Simulation summary

Calculations on MgMnRhPt intermetallic in F-43m with HSEsol yield an elastic constant C44 of 102.0 GPa, a largest on-site spin moment of 4.265 Bohr magnetons, a ν (Hill average) of 0.281, an isotropic aggregate VP of 4.973 km s⁻¹, a transverse elastic wave velocity in the polycrystal of 2.744 km s⁻¹ and a θD^el of 373.5 K.
Calculations on Hf3Co8Au in R3m with MACE-MPA-0 (machine-learned potential) (remark: without LO-TO splitting) yield a top zone-centre optical mode of 278 cm-1.
Calculations on Hf3SiO in Cmcm (+6.75% shear strain between [100] and [010]) with DFT (r2SCAN) yield a mean NN distance of 2.289 Å, a d_min(Hf–first shell) of 2.182 Å and a distance from hafnium to the furthest atom in its first coordination sphere of 2.476 Å.
With PET-OMat-S (machine-learned potential), we obtain for Mo2IrCo5 intermetallic in Amm2 a Hill shear modulus of 123.8 GPa, a VRH Young's modulus of 317.4 GPa, a ν (Hill average) of 0.282, an isotropic aggregate VP of 5.919 km s⁻¹, a transverse elastic wave velocity in the polycrystal of 3.262 km s⁻¹ and a θD^el of 471.4 K.
With r²SCAN+D3(BJ), we obtain for MgSiO3 post-perovskite (+1.2% uniaxial strain along [100]) a strain energy of 2.053 meV/atom and a σ_uniaxial (tensile > 0) of 7.288 GPa.
Calculations on Co2V2O7 (cobalt vanadium oxide) in C2/c with HSE12s yield a calculated electronic band gap of 3.48 eV.
With AM05, we obtain for GeTiO3 in P4mm (at 8 GPa) an average volume per atom of 11.4 Å^3/atom.
Calculations on Al2SnTe (aluminum tin telluride) in I-42d with SevenNet-0 (machine-learned potential) (remark: without LO-TO splitting) yield a top zone-centre optical mode of 292 cm-1.
With vdW-DF3-opt1, we obtain for L12-ordered Au3Cu (+2% biaxial strain in the (110) plane) (remark: doubtful) a DOS within ~0.2 eV of EF of 0.330 states/eV per atom and a mean Fermi velocity ⟨vF⟩ of 8.610 10⁵ m/s.
With DFT (r2SCAN), we obtain for Ga2Al2N3P in R3m a DOS within ~0.2 eV of EF of 0.072 states/eV per atom.
Calculations on Fe7Ni intermetallic in Fm-3m with OFR2 (remark: not the ground state; doubtful: it includes the strain energy of another functional's geometry) yield a formation energy per atom of 0.14 eV atom⁻¹.
Calculations on Pt2CoRu5Al8 intermetallic in I4/mmm with DFT (PBEsol) yield an average volume per atom of 13.2 Å^3/atom.
With DFT (LDA), we obtain for HgCN2 in P2_1/c a CBM effective mass of 0.87 m_e.
Calculations on TaTi5C4 (tantalum titanium carbide) in P3m1 with MACE-MPA-0 (machine-learned potential) yield an average volume per atom of 12.6 Å^3/atom.
Calculations on Ga5Al3TeSe7 in P3m1 (-2.25% biaxial strain in the (0001) plane, other dimensions held) with r²SCAN+D3(BJ) yield a harmonic average of the effective mass of holes over crystal directions of 0.268 m_e, a strain energy of 11.03 meV/atom and a ⟨σ∥⟩ (tension positive) of -3.141 GPa.
Calculations on Ta2WCo9 in R3m (+0.5% biaxial strain in the (10-10) plane) with DFT (r2SCAN) yield an average volume per atom of 11.6 Å^3/atom.
With PET-OMAD-S (machine-learned potential), we obtain for PtZn in Pmmn a Hill shear modulus of 55.86 GPa, a VRH Young's modulus of 151.9 GPa, a ν (Hill average) of 0.359, an isotropic aggregate VP of 4.099 km s⁻¹, a transverse elastic wave velocity in the polycrystal of 1.921 km s⁻¹ and a θD^el of 265.3 K.
Calculations on PbGe2Si5 in Pmm2 (+2.4% uniaxial strain along [001], other dimensions held) with DFT (LDA) yield a calculated electronic band gap of 0.00 eV.
Calculations on Sr2Ca2P2Se in I4/mmm (at 1 GPa) with PET-OMAD-S (machine-learned potential) yield an average volume per atom of 29.6 Å^3/atom.
Calculations on NiTe (nickel telluride) in I4/m with SevenNet-l3i5 (machine-learned potential) yield a bulk modulus B of 77 GPa. Measurements on NiTe (P63/mmc) find a bulk modulus of 103 GPa.
Calculations on TaNb2As3 (tantalum niobium arsenide) in Immm (at 3 GPa) with DFT (r2SCAN) yield an average volume per atom of 17.9 Å^3/atom.
With MS0, we obtain for SnClF3 in Cmcm (at 3 GPa) a CBM effective mass of 0.53 m_e.
Calculations on B-Ta2O5 in C2/c (+2.25% uniaxial strain along [100]) with GW (G0W0 from r²SCAN) yield a calculated electronic band gap of 4.48 eV. Experimentally, unstrained Ta2O5 (phase not stated) has a band gap of 4.2 eV (300 K).
Calculations on K2SrCd2Te4 (potassium strontium cadmium telluride) in C2/m (-2.4% biaxial strain in the (010) plane) with sX-LDA yield a calculated lowest direct band-gap energy E_dir of 1.525 eV.